- I-4 Hg2GeSe4(001) on Fm-3m NaCl(100): r2SCAN+rVV10 with HSE06 band edges ΔEv (Hg2GeSe4 relative to NaCl) 2.30 eV, ΔEc (Hg2GeSe4 relative to NaCl) -3.26 eV
- tetragonal AgAlS2(110)/tetragonal ZnGeP2(110) heterostructure: HSE06 (remark: not checked against measurements) ΔEv (AgAlS2 relative to ZnGeP2) -1.17 eV, ΔEc (AgAlS2 relative to ZnGeP2) 0.15 eV
- tetragonal In2S3(001)/orthorhombic SrH2(100) heterostructure: r2SCAN+rVV10 with HSE06 band edges ΔEv (In2S3 relative to SrH2) -0.14 eV, ΔEc (In2S3 relative to SrH2) -2.42 eV
- cubic GaSb(110)/zircon-type HfSiO4(100) heterostructure: r2SCAN+rVV10 with HSE06 band edges ΔEv (GaSb relative to HfSiO4) 4.61 eV, ΔEc (GaSb relative to HfSiO4) -2.07 eV
- Ia-3 Mg3P2(110) on P31c Ge3N4(10-10): r2SCAN+rVV10 with HSE06 band edges ΔEv (Mg3P2 relative to Ge3N4) 1.19 eV, ΔEc (Mg3P2 relative to Ge3N4) -0.40 eV
- orthorhombic K2PtS2(011)/rhombohedral KLaO2(10-14) heterostructure: r2SCAN+rVV10 with HSE06 band edges ΔEv (K2PtS2 relative to KLaO2) 1.15 eV, ΔEc (K2PtS2 relative to KLaO2) -1.57 eV
- trigonal La2O3(0001)/monoclinic ZnSiO3(100) heterostructure: r2SCAN+rVV10 with HSE06 band edges ΔEv (La2O3 relative to ZnSiO3) 1.18 eV, ΔEc (La2O3 relative to ZnSiO3) 0.91 eV
- tetragonal Sr4P2O(001)/trigonal GeO2(10-11) heterostructure: r2SCAN+rVV10 with HSE06 band edges ΔEv (Sr4P2O relative to GeO2) 4.12 eV, ΔEc (Sr4P2O relative to GeO2) 0.60 eV
- Immm Sr2PdO3(001) on F-43m AlAs(111)A: r2SCAN+rVV10 with HSE06 band edges ΔEv (Sr2PdO3 relative to AlAs) -1.07 eV, ΔEc (Sr2PdO3 relative to AlAs) -1.02 eV
- tetragonal CdSnP2(110)/tetragonal CdSnAs2(110) heterostructure: r2SCAN+rVV10 with dielectric-dependent hybrid r2SCAN band edges (remark: not checked against measurements) ΔEv (CdSnP2 relative to CdSnAs2) -0.42 eV, ΔEc (CdSnP2 relative to CdSnAs2) 0.69 eV
- cubic BaSnO3(100)/cubic CaO(100) heterostructure: r2SCAN+rVV10 with HSE06 band edges ΔEv (BaSnO3 relative to CaO) -0.67 eV, ΔEc (BaSnO3 relative to CaO) -3.40 eV
- cubic SrTiO3(100)/cubic MgSe(100) heterostructure: r2SCAN+rVV10 with HSE06 band edges ΔEv (SrTiO3 relative to MgSe) -2.48 eV, ΔEc (SrTiO3 relative to MgSe) -1.69 eV